[CHGNet 0.3.0 (machine-learned potential)] MoW6N7 in P-6m2, #187, +1% biaxial strain in the (11-20) plane: elastic strain energy = 2.763 meV/atom, average in-plane normal stress (+ tensile, − compressive) = 3.978 GPa
[LDA] zinc-blende SiGe in F-43m, #216, +1.6% biaxial strain in the (001) plane: elastic strain energy = 4.991 meV/atom, average in-plane normal stress (+ tensile, − compressive) = 2.404 GPa
[r2SCAN] Si3GeSn2 in Imm2, #44, +1% biaxial strain in the (001) plane: elastic strain energy = 1.832 meV/atom, average in-plane normal stress (+ tensile, − compressive) = 1.215 GPa
[MACE-MPA-0+D3(BJ) (machine-learned potential)] LuNbO4 in P2/c, -0.75% biaxial strain in the (001) plane: elastic strain energy = 1.183 meV/atom, average in-plane normal stress (+ tensile, − compressive) = -2.191 GPa
[PBEsol] ferroelectric lithium metatantalate, +2.4% biaxial strain in the (11-20) plane, other dimensions held: elastic strain energy = 11.28 meV/atom, average in-plane normal stress (+ tensile, − compressive) = 7.022 GPa
[MACE-MPA-0 (machine-learned potential)] GaAlNP in Cm, -1.6% biaxial strain in the (001) plane: elastic strain energy = 3.853 meV/atom, average in-plane normal stress (+ tensile, − compressive) = -2.530 GPa
[PET-OMat-S (machine-learned potential)] caesium hexafluorobismuthate in R-3, #148, -1% biaxial strain in the (0001) plane: elastic strain energy = 0.279 meV/atom, average in-plane normal stress (+ tensile, − compressive) = -0.210 GPa
[GFN1-xTB (tight binding)] Ga5P2As2Sb in Cm, #8, +1% biaxial strain in the (001) plane: elastic strain energy = 1.546 meV/atom, average in-plane normal stress (+ tensile, − compressive) = 1.016 GPa
[PET-OMat-S (machine-learned potential)] Al2NiCo in Cmmm, #65, +1% biaxial strain in the (001) plane, other dimensions held: elastic strain energy = 2.518 meV/atom, average in-plane normal stress (+ tensile, − compressive) = 3.327 GPa
[bond-order (force field)] ZnTe in F-43m, +3% uniaxial strain along [110], other dimensions held: elastic strain energy = 6.174 meV/atom, uniaxial stress σ (positive in tension) = 2.273 GPa
[PET-MAD-S 1.6+D3(BJ) (machine-learned potential)] In2AlGaSSe3 in P3m1, +0.8% uniaxial strain along [1-100]: elastic strain energy = 0.382 meV/atom, uniaxial stress σ (positive in tension) = 0.584 GPa
[LDA] AlInCdO4 in R3m, #160, +0.75% biaxial strain in the (0001) plane: elastic strain energy = 0.976 meV/atom, average in-plane normal stress (+ tensile, − compressive) = 1.710 GPa
[SevenNet-0 (machine-learned potential)] CoNi3Al4 in Im-3m, +1% biaxial strain in the (001) plane, other dimensions held: elastic strain energy = 2.553 meV/atom, average in-plane normal stress (+ tensile, − compressive) = 3.288 GPa
[PET-MAD-S 1.6 (machine-learned potential)] rock-salt argentous fluoride in Fm-3m, #225, +1.5% biaxial strain in the (001) plane: elastic strain energy = 1.441 meV/atom, average in-plane normal stress (+ tensile, − compressive) = 0.915 GPa
[LDA] ZnCdMgO3 in Cm, #8, +1.5% biaxial strain in the (001) plane: elastic strain energy = 2.479 meV/atom, average in-plane normal stress (+ tensile, − compressive) = 2.033 GPa
[PBE] AlGaO3 in Cm, #8, +1.6% biaxial strain in the (001) plane, other dimensions held: elastic strain energy = 5.989 meV/atom, average in-plane normal stress (+ tensile, − compressive) = 6.076 GPa
[GFN1-xTB (tight binding)] dibismuth tritelluride in R-3m, #166, +1.6% biaxial strain in the (0001) plane, other dimensions held: elastic strain energy = 5.897 meV/atom, average in-plane normal stress (+ tensile, − compressive) = 1.823 GPa
[PBEsol] PdNiGe2 in Pmn21, -2.4% uniaxial strain along [010] (remark: doubtful): elastic strain energy = 3.921 meV/atom
[PBEsol] NbTaTl2O6 in P4/mmm, #123, +3% uniaxial strain along [110], other dimensions held: elastic strain energy = 11.08 meV/atom, uniaxial stress σ (positive in tension) = 9.208 GPa
[PET-OMat-S (machine-learned potential)] InV2Nb in Ama2, #40, +1.5% biaxial strain in the (001) plane, other dimensions held: elastic strain energy = 6.873 meV/atom, average in-plane normal stress (+ tensile, − compressive) = 4.233 GPa
[PBEsol] GaInMg3O6 in R3m, #160, -1.5% uniaxial strain along [0001]: elastic strain energy = 1.503 meV/atom, uniaxial stress σ (positive in tension) = -2.539 GPa
[MACE-MPA-0+D3(BJ) (machine-learned potential)] AsCl3 in P212121, -3% uniaxial strain along [001]: elastic strain energy = 0.460 meV/atom, uniaxial stress σ (positive in tension) = -0.213 GPa
[PET-OMat-S (machine-learned potential)] ReMgSrBaO6 in F-43m, #216, -1.5% uniaxial strain along [001]: elastic strain energy = 1.363 meV/atom, uniaxial stress σ (positive in tension) = -2.280 GPa
[PET-OMat-S (machine-learned potential)] Sn2In2Au in C2/c, #15, +3.6% uniaxial strain along [001], other dimensions held: elastic strain energy = 5.542 meV/atom, uniaxial stress σ (positive in tension) = 1.788 GPa